We ran TASK on a sheet of PbAt2 (two layers, parallel, At over a deeper At) and found that its IP is 6.11 eV. We ran TM on a sheet of Po3Bi2 (two layers, parallel, Po over a deeper Po) and found that its IP is 4.66 eV. We ran r²SCAN+D3(BJ) on a sheet of SiP (bilayer, 180° twist, P on top of Si) and found that its IP is 5.67 eV. We ran r²SCAN+rVV10 on a sheet of SrH2S2 (two layers, parallel, H over Sr) and found that its IP is 5.49 eV. We ran mTASK on a sheet of Sc2Se3 and found that its IP is 6.89 eV. When a sheet of Po2Bi2S (two monolayers in the same orientation, polonium above bismuth) is calculated with r²SCAN+D3(BJ), the IP is 4.97 eV. When a sheet of GaAlSeS (two layers, turned 180°, Se over Se) is calculated with HISS (remark: doubtful), the IP is 5.72 eV. We ran rVV10 on a sheet of Te2Se (two layers, turned 180°, Te over Se) (remark: doubtful) and found that its IP is 5.79 eV. We ran r²SCAN+D3(BJ) on a sheet of Ag2BrI (bilayer, 180° twist, I on top of Br) (remark: doubtful) and found that its IP is 6.33 eV. When a sheet of GaSe is calculated with rev-vdW-DF2, the IP is 6.04 eV. When a sheet of LuOBr (parallel bilayer, Br-on-Br stacking) is calculated with HISS+SOC, the IP is 8.22 eV. When a sheet of SnGeTe2 is calculated with rev-vdW-DF2 (remark: doubtful), the IP is 5.03 eV.